RPBE-D3//r²SCAN+rVV10 gives Mo(CO)6 on fluorinated wurtzite ZnO(10-10) with 11.9 F/nm² (undissociated, 0.75 molecules/nm²) (remark: not checked against measurements; the surface is metastable, as it has a lower form) a ΔE_ads (negative means binding) of -0.52 eV.
optB88-vdW//rev-vdW-DF2 predicts that Co(CO)4 on Si-terminated CoSi2(111) with 5.4 Co atoms per nm² preadsorbed (A = 1.12 nm²) (remark: the same calculation in rev-vdW-DF2 missed its lab check on clean surfaces; an adsorbed state may be short-lived; it may split as it lands) has a binding energy to the surface (negative if bound) of -3.28 eV and a change in adsorption energy relative to the clean surface (positive = weaker binding) of -1.47 eV.
RPBE//rev-vdW-DF2 predicts that Al(C2H5)3* on Al/Ni-terminated NiAl(110) bearing 0.6 pre-adsorbed N,N′-diisopropylacetamidinate (iPr-amd) ligands per nm² (1.64 nm² cell, iPr-amd: N,N'-diisopropylacetamidinate) (remark: the same calculation in rev-vdW-DF2 missed its lab check on clean surfaces) has a binding energy to the surface (negative if bound) of 0.23 eV.
optB88-vdW//rev-vdW-DF2 gives Mo(CO)6 adsorbed on Si-terminated tetragonal MoSi2(112) precovered with 4.8 H per nm² (1.65 nm² cell) (remark: the same calculation in rev-vdW-DF2 missed its lab check on clean surfaces) a binding energy to the surface (negative if bound) of -0.62 eV.
rev-vdW-DF2 predicts that (CH3)3CNH2/Ru(0001) precovered with hfac at a density of 1.3 nm⁻² (1.59 nm² cell, hfac: hexafluoroacetylacetonate) (remark: this method missed its lab check on clean surfaces) has a binding energy to the surface (negative if bound) of -2.07 eV.
r²SCAN+rVV10//rev-vdW-DF2 predicts that Al(CH3)3 adsorbed on CH3-precovered Rh(211) with 7.5 CH3 per nm² (A = 1.07 nm²) (remark: the same calculation in rev-vdW-DF2 missed its lab check on clean surfaces; an adsorbed state may be short-lived; it may split as it lands; the slab's lower magnetic state isn't used) has a binding energy to the surface (negative if bound) of -0.56 eV.
optB88-vdW//rev-vdW-DF2 gives Ru(CO)5 adsorbed on Al-terminated RuAl(100) precovered with 6.2 CH3 per nm² (1.61 nm² cell) (remark: the same calculation in rev-vdW-DF2 missed its lab check on clean surfaces) a binding energy to the surface (negative if bound) of -0.84 eV and a change in adsorption energy relative to the clean surface (positive = weaker binding) of 1.32 eV.
RPBE//rev-vdW-DF2 gives AlI3 adsorbed on Al/Ir-terminated IrAl(110) precovered with 3.9 Al per nm² (1.02 nm² cell) (remark: the same calculation in rev-vdW-DF2 missed its lab check on clean surfaces; it may split as it lands) a binding energy to the surface (negative if bound) of -1.81 eV and a change in adsorption energy relative to the clean surface (positive = weaker binding) of 0.15 eV.
r²SCAN+rVV10 gives OH adsorbed on fluorinated hexagonal La2O3(0001) with 15.0 F per nm² (undissociated, 0.83 molecules/nm²) (remark: not checked against measurements; one of several forms of this termination; the surface is metastable, as it has a lower form; a bond of the surface opens) a ΔE_ads (negative means binding) of -1.64 eV.
HSE06-D3//r²SCAN+rVV10 predicts that aniline adsorbed on GaAs(100)-(2×2), ending in As dimers with one H each (undissociated, 0.78 molecules/nm²) (remark: not checked against measurements) has a ΔE_ads (negative means binding) of -0.71 eV.
HSE06-D3//r²SCAN+rVV10 predicts that SiF4 on amorphous HfO2 bearing 6.7 nm⁻² F (undissociated, 0.84 molecules/nm²) (remark: not checked against measurements; one small patch, and a learned potential made the glass; the surface is metastable, as it has a lower form; a bond of the surface opens) has a ΔE_ads (negative means binding) of -0.90 eV.
optB88-vdW//rev-vdW-DF2 gives HCOOH adsorbed on (CH3)3CN-precovered Mo(110) with 1.7 (CH3)3CN per nm² (A = 1.75 nm²) (remark: the same calculation in rev-vdW-DF2 missed its lab check on clean surfaces) a binding energy to the surface (negative if bound) of -1.78 eV.
HSE06-D3//r²SCAN+rVV10 predicts that N2O adsorbed on GaN(0001) with NH2 on 3/4 of the top Ga atoms and NH3 on the remaining 1/4 (undissociated, 0.95 molecules/nm²) (remark: not checked against measurements; the slab has an unscreened polarization field) has a ΔE_ads (negative means binding) of -0.19 eV.
rev-vdW-DF2 predicts that O-precovered Ir(211) (7.7 O per nm²) with adsorbed Ir(CH2CHCH2)3 (A = 1.82 nm²) (remark: this method missed its lab check on clean surfaces) has a binding energy to the surface (negative if bound) of -2.14 eV.
rev-vdW-DF2 predicts that TiI4 adsorbed on TiN(111) terminated by a NH monolayer that continues the N sublattice (undissociated, 1.08 molecules/nm²) (remark: not checked against measurements; an idealized termination) has a ΔE_ads (negative means binding) of -1.10 eV.
r²SCAN+rVV10 gives CF4 adsorbed on bare In0.5Ga0.5As(110) (coverage 0.69 per nm², intact) (remark: this method missed its lab check; the alloy is an ordered stand-in) a ΔE_ads (negative means binding) of -0.24 eV.
optB88-vdW//rev-vdW-DF2 predicts that SiHCl3 on NiSi(111) (Ni/Si termination) precovered by 1,4-diisopropyl-1,4-diazabutadiene at 0.6 per nm² (1.54 nm² cell, iPr-dad: 1,4-diisopropyl-1,4-diazabutadiene) (remark: the same calculation in rev-vdW-DF2 missed its lab check on clean surfaces) has a binding energy to the surface (negative if bound) of -0.65 eV.
optB88-vdW//rev-vdW-DF2 predicts that SiH3CH3 adsorbed on the Si-terminated (111) face of C54-type TiSi2 after preadsorption of 15.4 F atoms per nm² (A = 1.36 nm²) (remark: the same calculation in rev-vdW-DF2 missed its lab check on clean surfaces; the surface itself rearranges; the layer rearranges into a lower form than its reference; the layer has a lower arrangement that the search missed; may include a further rebuilding of the surface) has a binding energy to the surface (negative if bound) of -0.38 eV.
r²SCAN+rVV10 gives CF2 adsorbed on H-terminated 4H-SiC(000-1), with one H on each top C atom (undissociated, 1.02 molecules/nm²) (remark: not checked against measurements; at best metastable, as a reacted form is lower in r2SCAN+rVV10) a ΔE_ads (negative means binding) of -0.16 eV.
r²SCAN+rVV10 gives Ta(NMe2)5 adsorbed on fluorinated anatase TiO2(101), with 5.2 terminal F and 5.2 bridging F per nm² (coverage 0.86 per nm², intact) (remark: not checked against measurements; the gap nearly closes, so it's sensitive to the cell and method) a ΔE_ads (negative means binding) of -1.75 eV.
ωB97M-V//r²SCAN+rVV10 gives Ti(OiPr)4 adsorbed on Ge(100)-(2×1), with one OH and one H on each dimer, and every OH on the same side of the row (coverage 0.39 per nm², intact) (remark: not checked against measurements; at best metastable, as a reacted form is lower in r2SCAN+rVV10) a ΔE_ads (negative means binding) of -1.22 eV.
ωB97M-V//r²SCAN+rVV10 predicts that InMe3 adsorbed on bare monoclinic WO3(001) (undissociated, 0.92 molecules/nm²) (remark: not checked against measurements; partly dissociated, with a bond stretched by over 18%; at best metastable, as a reacted form is lower in r2SCAN+rVV10) has a ΔE_ads (negative means binding) of -0.95 eV.
RPBE-D3//r²SCAN+rVV10 gives pyridine adsorbed on α-cristobalite SiO2(101) with 4.9 Si-H per nm² (undissociated, 0.61 molecules/nm²) (remark: not checked against measurements) a ΔE_ads (negative means binding) of -0.35 eV.
r²SCAN+rVV10//rev-vdW-DF2 gives the Si3H8 adsorbate on the silicon-terminated (10-12) face of TaSi2 already covered by 11.8 additional silicon atoms per square nanometer (A = 1.53 nm²) (remark: the same calculation in rev-vdW-DF2 missed its lab check on clean surfaces) a binding energy to the surface (negative if bound) of -0.61 eV.